Computed values

When P at the Ge position (P_Ge) in GeCu₂O₄ (Fddd) (on 1 of 4 sublattice sites) is calculated with DFT-r2SCAN (remark: not the ground state), the density of states within about 0.4 eV of the Fermi level is 0.197 states/eV per atom, the spin polarisation near the Fermi level is -99.92 %, the net spin moment of the cell is 7 μB and the largest spin moment on one atom is 0.628 μB. When F at the O position (F_O) in Ti₃Cu₃O (Fd3̄m) (on 1 of 4 sublattice sites) is calculated with PBEsol+DMFT, the largest lasting moment of a d shell in the paramagnet is 0.339 μB and the largest instantaneous moment of a d shell is 1.664 μB. We ran WC on the (110) surface plane of Ti₃AlO (Cmcm) (film 11.6 angstroms in thickness) and found that its density of states within about 0.2 eV of the Fermi level is 0.849 states/eV per atom. We ran DFT-HSE06 on the (110) surface plane of V₂CrMn (Fm3̄m) (film 6.1 angstroms in thickness) and found that its density of states within about 0.2 eV of the Fermi level is 0.771 states/eV per atom. When S at the Sb position (S_Sb) (site 2 of 2) in ordered LaP₀.₂₅As₀.₂₅Sb₀.₅ (P2/m) (on 1 of 8 sublattice sites) is calculated with BEEF-vdW, the density of states within about 0.4 eV of the Fermi level is 0.185 states/eV per atom. We ran PET-OMAD-S (machine-learned potential) on the (100) surface plane of Sc₂Pd₂Sn (P4/mbm) (film 11.2 angstroms in thickness) and found that its surface energy is 1.4 J/m2. When Cs at the Ba position (Cs_Ba) in Ba₂BiTaO₆ (C2/m) (on 1 of 6 sublattice sites) is calculated with DFT-PBEsol, the substitution energy is 3.5 eV. We ran DFT-PBEsol on the (100) surface plane of Fe₂Co₅Ge (Pbam) (film 12.2 angstroms in thickness) and found that its surface energy is 2.7 J/m2. When HfTaNbWSi₂ (Cm) is calculated with PET-OMAD-S (machine-learned potential), the shear modulus (Hill average) is 85.24 GPa, the Young's modulus (Hill average) is 220.9 GPa, the energy of mixing from HfTa2WSi2 and HfNb2WSi2 in the Fmm2 structure is 0.101 meV/atom, the Poisson's ratio (Hill average) is 0.296, the longitudinal speed of sound in a polycrystal is 4.949 km/s and the transverse speed of sound in a polycrystal is 2.665 km/s. When the (110) surface plane of Y₂PdGe (P2₁/m) (film 10.0 angstroms in thickness) is calculated with DFT-PBEsol, the surface energy is 1.6 J/m2. We ran rVV10 on ScBr₂I (C2/m) and found that its bulk modulus is 18 GPa. When a (001) film of Ba4PbAt4 (about 11 Å thick (on the ordered crystal's own axes), with Cl for the outermost At) is calculated with DFT-PBEsol, the electron affinity is 2.1 eV. When Cs4K4TeSe3 (I4mm) is calculated with PET-OMat-S (machine-learned potential), the transverse speed of sound in a polycrystal is 1.299 km/s and the elastic Debye temperature is 123.1 K. When the (101) surface plane of Fe₂Ge (I4/mmm) (film 11.3 angstroms in thickness) is calculated with DFT-r2SCAN, the density of states within about 0.2 eV of the Fermi level is 0.531 states/eV per atom, the spin polarisation near the Fermi level is -38.71 % and the largest spin moment on one atom is 2.848 μB. We ran HISS on P at the O position (P_O) in anticotunnite lithium oxide (doped with 25% phosphorus) and found that its calculated gap between filled and empty levels is 0.000 eV. We ran DFT-r2SCAN on the (112̄0) surface plane of ordered Mg₀.₅Cd₀.₅Se₀.₇₅Te₀.₂₅ (R3m) (film 8.7 angstroms in thickness) and found that its electron affinity is 3.7 eV. When neutral antisite Ir on the Ta sublattice (Ir_Ta) in Ta₂IrAl₃ (P6₃/mmc) (36-atom host supercell, chemical potentials taken from the elemental phases) is calculated with DFT-r2SCAN, the formation energy is 0.2 eV. When Ti₂Rh₃Cu (P3̄m1) is calculated with optB88-vdW, the density of states within about 0.4 eV of the Fermi level is 0.457 states/eV per atom. We ran DFT-r2SCAN on rhombohedral perovskite lanthanum cobaltite and found that its lattice constant a is 5.428 Å, its lattice constant c is 12.96 Å, its density is 7.405 g/cm³, its mean distance to the nearest neighbour is 2.024 Å and its mean distance from Co to its 6 nearest neighbours is 1.928 Å. Experiment gives it a = 3.824 Å (perovskite) and a density of 7280 kg/m³ (298 K, theoretical density from lattice constants). We ran LAK on MgCuPI (Pmm2) and found that its density of states within about 0.4 eV of the Fermi level is 0.461 states/eV per atom. We ran HISS on the (110) surface plane of ordered Hf₀.₅Zr₂.₅In₂ (P4/mmm) (film 4.4 angstroms in thickness) and found that its work function is 4.0 eV. When N at the O position (N_O) (site 1 of 4) in CdSn₃O₄ (P2₁/m) (on 1 of 16 sublattice sites) is calculated with DFT-r2SCAN (remark: doubtful: it includes the strain energy of another functional's geometry), the substitution energy is 4.0 eV. We ran DFT-r2SCAN on the (10-10) surface of IrRhPd (P-3m1) (4.7 Å film) and found that its mean distance to the nearest neighbour is 2.557 Å, its distance between the film's outermost nuclei is 3.996 Å and its shortest distance between two atoms is 2.452 Å. We ran HSEsol on a neutral missing In atom (v_In) in Y₆In₂O (Fm3̄m) (periodic cell with 36 atoms) and found that its density of states within about 0.4 eV of the Fermi level is 0.781 states/eV per atom. We ran DFT-r2SCAN on Ga₄Al₂AsSb₅ (Cm) and found that its volume is 28 Å³/atom. When Au at the Al position (Au_Al) in C54 RuAl₂ (on 1 of 16 sublattice sites) is calculated with LAK (remark: doubtful: it includes the strain energy of another functional's geometry), the substitution energy is 2.7 eV. When a neutral missing Si atom (v_Si) in a sheet of silicon phosphide (SiP) (supercell of 64 atoms, under phosphorus-rich conditions) is calculated with DFT-PBEsol, the formation energy is 2.5 eV. We ran DFT-HSE06 on BeZn2S3 (Imm2) and found that its lattice constant a is 3.685 Å, its lattice constant b is 11.08 Å, its lattice constant c is 5.263 Å, its density is 3.648 g/cm³, its mean distance to the nearest neighbour is 2.188 Å and its shortest distance between two atoms is 2.100 Å. We ran r²SCAN+D3(BJ)-ATM on neutral interstitial Te (Teᵢ) in copper(I) telluride (Cu₂Te) (C2/m) (supercell of 24 atoms, under copper-rich conditions) (remark: doubtful: it includes the strain energy of another functional's geometry) and found that its formation energy is 2.3 eV. We ran DFT-PBEsol on Rb₂PdSSe (Cmc2₁) and found that its electron effective mass is 0.69 m_e. We ran DFT-r2SCAN on Lu at the Y position (Lu_Y) (site 2 of 2) in Y₃GeTe₂ (C2/m) (on 1 of 18 sublattice sites) and found that its density of states within about 0.4 eV of the Fermi level is 0.321 states/eV per atom. We ran DFT (LDA) on CaNiCu₄ (P6̄m2) and found that its density of states within about 0.4 eV of the Fermi level is 0.372 states/eV per atom.